1. GaN, Tc at the Ga position, charge +2, spin 1, about C3v symmetry, nucleus: Ga with 4 N at 1.92 to 2.02 Å, 3.24 Å from the atom with the most spin, mean of 6 alike: DD-PBE0 on HSE06 geometries e²qQ/h for ⁶⁹Ga 28.3 MHz, net spin within the atom's Voronoi cell 0.013 electrons
2. beta-Ga2O3, Li_Ga–Sn_Ga center, charge +1, spin 1, on the Ga site with 4 O at a mean 1.84 Å and the Ga site with 6 O at a mean 2.00 Å, about Cs symmetry, nucleus: Ga with 4 O at 1.82 to 1.86 Å, 3.3 Å from the atom with the most spin: HSE06 hybrid DFT e²qQ/h for ⁶⁹Ga -18.6 MHz, EFG asymmetry (V_xx − V_yy)/V_zz 0.75, net spin within the atom's Voronoi cell -0.003 electrons, s-projected spin magnetization within the atom's PAW sphere -0.002 electrons, PAW-sphere p spin population of the atom -0.003 electrons, d-orbital spin population in the atom's PAW sphere 0.001 electrons